Computed values

When bis(ethylcyclopentadienyl)ruthenium adsorbed on a full inhibitor layer of hexanethiol (bound by HexSH → C6H13S* + ½ H2; 5.7 per nm²), less one molecule per cell, on clean Ru(0001) (1.57 nm² slab cell, gas phase at 10 Pa) is calculated with transition-state theory on r2SCAN+rVV10 (remark: not checked against measurements; with estimated vibrations), the log10 of the fractional coverage of physisorbed or chemisorbed intact molecules in equilibrium with the gas at 250 °C, not counting reactions is -9.8.
When (cyclopentadienyl)tris(dimethylamido)hafnium adsorbed on a full inhibitor layer of butylamine (bound by BuNH2 → C4H11N*; 1.7 per nm²), less one molecule per cell, on amorphous Si3N4 with 4.3 NH2 and 4.3 NH per 100 Å² of surface (1.16 nm² slab cell, gas phase at 10 Pa) is calculated with transition-state theory on ωB97M-V//r2SCAN+rVV10 (remark: not checked against measurements; one patch of a glass that a learned potential made; the slab has a lower form; with estimated vibrations), the log10 of the fractional coverage of physisorbed or chemisorbed intact molecules in equilibrium with the gas at 250 °C, not counting reactions is -3.5.